DFT results

Compound, Symmetry, System, Functional, Remark, Result
A-lanthanum oxide, -, "neutral O self-interstitial, periodic cell with 30 atoms", r²SCAN, -, maximum host-atom displacement 0.700 Å
K2Na2PdPtAs4, "C2/m, no. 12", -, r²SCAN, doubtful, electron band mass 0.29 mₑ
Cs2RbMnO4 (100) surface, "Imm2, no. 44", film 6.3 angstroms in thickness, HSE06, -, largest on-site spin moment 1.632 μB
Sc5SiSe2S2, "C2/m, no. 12", -, HSE06, -, V/N 19 A^3/atom
MgMn2Cl6, "C2/m, no. 12", "neutral vacancy on the Cl sublattice (next to 3 Mn), periodic cell with 36 atoms", r²SCAN+rVV10, not the ground state, total spin moment ms of the cell 39 μB; largest on-site spin moment 4.569 μB
Ta4V3, "P6/mmm, no. 191", "neutral vacancy on the Ta sublattice (15-fold site), periodic cell with 28 atoms", HSEsol, -, density of states within about 0.4 eV of the Fermi energy 0.737 states/eV per atom
PbTaNbV2O11, "R3m, no. 160", -, rSCAN, -, E_onset (α = 10 μm⁻¹) 3.643 eV; optical reflectance for 589 nm light 15.83 %; n(589 nm) 2.321; extinction coefficient k at 589 nm 0.000; n(193 nm) 2.022; extinction coefficient k at 193 nm 1.320
Pd7Al3, "C2/m, no. 12", -, LDA, doubtful: it includes the strain energy of another functional's geometry, formation enthalpy -0.8 eV per atom
ordered Ge0.3Si0.7, "I-4m2, no. 119", "neutral vacancy on the Si sublattice (site 2 of 4), Si-rich limit, 50-atom supercell", r²SCAN+rVV10, -, formation energy E_f 4.1 eV
Cd3Zn4S3Te4, "R3m, no. 160", "Bi on the S site (site 2 of 3), substitution level 1/9", GAM, "doubtful: the moment doesn't fit the electron count, so bands are partly filled on this k-mesh", total spin moment ms of the cell 0.752 μB; largest on-site spin moment 0.152 μB
Mg4ZrAg5, P4/mmm, "(110) surface, 6.8 Å film", r²SCAN+SOC, -, electron work function 3.9 eV
Ni4AuS8, "F-43m, no. 216", "neutral vacancy on the S sublattice (3-fold site), pure-element reservoirs, 26-atom supercell", HSE06, doubtful: it includes the strain energy of another functional's geometry, formation energy E_f 0.2 eV
Mg2Pb3S4Se, "C2/m, no. 12", "neutral vacancy on the Pb sublattice (next to 3 S and 3 Se), pure-element reservoirs, 30-atom supercell", MACE-MPA-0+D3(BJ) (machine-learned potential), -, formation energy E_f 1.7 eV
Fr3As, P63/mmc, -, r²SCAN+D3(BJ)+SOC, -, calculated energy gap 0.0 eV
Ti5B3Si2, C2/m, -, r²SCAN, -, lattice parameter along the a axis 5.445 Å; unit-cell edge length b 3.150 Å; unit-cell edge length c 15.77 Å; mass density 4.052 g/cm3; average nearest-neighbor distance ⟨dNN⟩ 2.303 Å; B–neighbour distance averaged over the 6 closest atoms 2.218 Å
rock-salt strontium polonide (001) surface, -, film 10.1 angstroms in thickness, PBEsol, -, E_vac − E_VBM 4.4 eV
ZrRhPdAu, "Pmmm, no. 47", "Co on the Pd site, substitution level 1/8", PBEsol, -, density of states within about 0.4 eV of the Fermi energy 0.136 states/eV per atom
Y2ScIn3Se6 (010) surface, "C2/m, no. 12", film 18.0 angstroms in thickness, MS1, -, E_vac − E_VBM 3.7 eV
Y3AuZn2 (11-20) surface, "P-3m1, no. 164", film 5.0 angstroms in thickness, r²SCAN, -, electron work function 3.5 eV
magnesium aluminate, "Cmcm, no. 63", "Mo on the Mg site, substitution level 1/6", PBEsol, -, total spin moment ms of the cell 4 μB; largest on-site spin moment 2.298 μB
WMoIrAg (010) surface, "Pmm2, no. 25", film 15.7 angstroms in thickness, r²SCAN, -, density of states within about 0.2 eV of the Fermi energy 0.762 states/eV per atom
Zn3CdTa2N6, C2, -, PBEsol, -, vt (polycrystal) 2.111 km/s; Debye temperature from elastic constants 309.3 K
4Hb-tantalum diselenide, -, "Si on the Se site (site 1 of 2), substitution level 1/24", r²SCAN, doubtful: it includes the strain energy of another functional's geometry, substitution energy E_sub 2.5 eV
BaSn2Te3 (010) surface, "C2/c, no. 15", film 9.9 angstroms in thickness, PBEsol, -, surface energy γ 0.2 J m⁻²
TaVN, "P3m1, no. 156", "neutral vacancy on the N sublattice, pure-element reservoirs, 27-atom supercell", optB88-vdW, doubtful: it includes the strain energy of another functional's geometry, formation energy E_f 3.4 eV
La2Rh3PtP4, "C222, no. 21", -, PBEsol, -, lattice parameter along the a axis 5.911 Å; unit-cell edge length b 5.926 Å; unit-cell edge length c 9.537 Å
HfPd12In3, "P4/mmm, no. 123", "Pt on the Pd site (site 2 of 5), substitution level 1/24", MS1, doubtful: it includes the strain energy of another functional's geometry, substitution energy E_sub 0.1 eV
zircon-type holmium phosphate (110) surface, -, film 4.9 angstroms in thickness, PBEsol, -, magnetization M 0.7 μB per atom
Nb3Mo13, "Pm-3m, no. 221", "neutral vacancy on the Mo sublattice (site 4 of 4), periodic cell with 32 atoms", LDA, doubtful, density of states within about 0.4 eV of the Fermi energy 0.646 states/eV per atom
Co2CuAl3, "P4/mmm, no. 123", "Ni on the Cu site, substitution level 1/4", HSE06, -, density of states within about 0.4 eV of the Fermi energy 0.227 states/eV per atom
Hf2VCN2, P3m1, -, r²SCAN, -, density of states within about 0.4 eV of the Fermi energy 0.385 states/eV per atom
Pb5S4Te, Immm, "(001) surface, 10.6 Å film", r²SCAN, -, surface energy γ 0.5 J m⁻²